am-InGaZnO₄, O atom (bonded to 2 In and 1 Zn; to 2 In and 2 Zn without the defect; 2.75 Å from the defect) at an O vacancy holding one H (charge +1; as H on metal; the missing O was bonded to 1 In, 1 Ga and 2 Zn; nearest metals Ga at 1.9 Å, Zn at 2.3 Å, Zn at 2.4 Å, In at 2.5 Å and Zn at 3.2 Å) by LAK on r2SCAN geometries (remark: such values missed their lab check; a learned potential made the glass) → ¹⁷O quadrupole coupling constant (C_Q) 4.57 MHz